{"compound": "HgZnSSe (010) surface", "space_group": "Pm", "system": "film 18.1 angstroms in thickness", "method": "DFT (PBEsol)", "electron affinity [eV]": 4.70}
{"compound": "Fr2Zn2Te3 (010) surface", "space_group": "C2/m", "system": "film 4.5 angstroms in thickness", "method": "HSE12s", "remark": "doubtful: the cells may differ in a second way, such as a distortion that only some of them made, so their differences needn't come from the stated change", "calculated lowest direct band-gap energy E_dir [eV]": 2.721}
{"compound": "Sc5Co4Pd (110) surface", "space_group": "P4/mmm", "system": "film 6.5 angstroms in thickness", "method": "EV93", "DOS within ~0.2 eV of EF [states/eV per atom]": 0.926}
{"compound": "HfCu2 (110) surface", "space_group": "I4/mmm", "system": "film 11.5 angstroms in thickness", "method": "vdW-DF-cx", "DOS within ~0.2 eV of EF [states/eV per atom]": 0.477}
{"compound": "FeCo4Ni", "space_group": "P3m1", "system": "(11-20) surface, 7.4 Å film", "method": "HSE06 hybrid DFT", "remark": "doubtful: the run may have ended in a false, metastable or unconverged electronic or spin state", "electron work function [eV]": 4.23}
{"compound": "Ga5P4As", "space_group": "I-4m2", "method": "HSE06 hybrid DFT", "a-axis length [Å]": 3.892, "length of lattice vector c [Å]": 27.51, "crystallographic density Dx [g/cm³]": 4.364, "average nearest-neighbour interatomic distance [Å]": 2.377, "shortest interatomic distance d_min [Å]": 2.371}
{"compound": "Mn2Rh6B", "space_group": "Fm-3m", "system": "(111) surface, 8.9 Å film", "method": "r2SCAN+rVV10", "magnetic moment [μ_B/atom]": 1.01}
{"compound": "LiTaCoAl", "space_group": "F-43m", "system": "neutral Ta vacancy, 32-atom cell", "method": "DFT (PBEsol)", "remark": "doubtful", "M_tot per cell [μ_B]": 1.056, "highest spin moment of any atom [μ_B]": 0.097}
{"compound": "AgGa2Se4", "space_group": "P-42m", "system": "Cu_Ag, 1 out of 4", "method": "r2SCAN meta-GGA", "a-axis length [Å]": 5.319, "length of lattice vector c [Å]": 6.159, "mean dopant–neighbour distance over the 4 closest atoms [Å]": 2.417, "relative change in volume per atom [%]": -2.299}
{"compound": "Mg8Pd2Ag4SnSi", "space_group": "C2/m", "method": "PET-OMAD-S (machine-learned potential)", "E_form [eV per atom]": -0.30}
{"compound": "Ta6W5Al", "space_group": "Immm", "method": "EAM (force field)", "remark": "without LO-TO splitting", "highest-frequency Γ mode without LO–TO splitting [cm^-1]": 289}
{"compound": "Cd6HgSe7", "space_group": "R3m", "system": "Mg_Cd (site 4 of 6), 1 out of 18", "method": "HSE12s+SOC", "calculated largest energy gap near the Fermi level [eV]": 1.016, "calculated energy separation between the highest filled and lowest empty states [eV]": 1.016}
{"compound": "ZrAsS (100) surface", "space_group": "Immm", "system": "film 3.6 angstroms in thickness", "method": "r2SCAN meta-GGA", "DOS within ~0.2 eV of EF [states/eV per atom]": 0.130}
{"compound": "HfZrS2Se2", "space_group": "C2/m", "system": "two-dimensional (2D) nanosheet, 5-layer", "method": "r2SCAN+rVV10", "electron effective mass [mₑ]": 0.47}
{"compound": "Nb3WMo8", "space_group": "Immm", "system": "(001) surface, 9.5 Å film", "method": "r2SCAN meta-GGA", "average nearest-neighbour interatomic distance [Å]": 2.609, "film thickness measured between the outermost atomic centers [Å]": 7.978, "shortest interatomic distance d_min [Å]": 2.430}
{"compound": "Ag2SeS3Ta2O14", "space_group": "Pm", "method": "HSE06+D3", "crystallographic density Dx [g/cm³]": 5.153, "average nearest-neighbour interatomic distance [Å]": 1.703, "a-axis length [Å]": 6.762, "b [Å]": 7.170, "length of lattice vector c [Å]": 6.855, "interaxial angle β in the conventional cell [°]": 108.7}
{"compound": "GeSi6C (11-20) surface", "space_group": "R3m", "system": "film 5.5 angstroms in thickness", "method": "MS-PBEl", "remark": "doubtful: it includes the strain energy of another functional's geometry", "surface energy γ [J m⁻²]": 1.22}
{"compound": "Al8C3N4", "space_group": "R-3m", "system": "B_C (6-fold site), 11.1% B doping", "method": "r2SCAN meta-GGA", "DOS within ~0.4 eV of EF [states/eV per atom]": 0.072}
{"compound": "NbRu2Ni", "space_group": "P4/mmm", "system": "Ta_Nb, 1 out of 8", "method": "DFT (PBEsol)", "DOS within ~0.4 eV of EF [states/eV per atom]": 0.833}
{"compound": "RbTlI2 (10-10) surface", "space_group": "R-3m", "system": "film 7.2 angstroms in thickness", "method": "HLE16", "electron affinity [eV]": 2.14}
{"compound": "HfTi2GeO8", "space_group": "Pmm2", "system": "N_O (site 6 of 8), 1 out of 32", "method": "r2SCAN meta-GGA", "M_tot per cell [μ_B]": 1, "highest spin moment of any atom [μ_B]": 0.719}
{"compound": "Nb8Cu3NiAl12", "space_group": "R-3m", "method": "SOGGA", "remark": "doubtful: it includes the strain energy of another functional's geometry", "alloy formation enthalpy from the R-3m parent compounds Nb2CuAl3 and Nb2NiAl3 [meV atom⁻¹]": 0.387}
{"compound": "Zn6S5Te (100) surface", "space_group": "C2", "system": "film 5.8 angstroms in thickness", "method": "DFT-LDA", "electron affinity [eV]": 3.81}
{"compound": "SrBi2O6", "space_group": "P-31m", "method": "DD-RSH-CAM", "calculated largest energy gap near the Fermi level [eV]": 4.256, "calculated energy separation between the highest filled and lowest empty states [eV]": 4.256, "experiment": "optical gap = 2.0 eV (diffuse reflectance)"}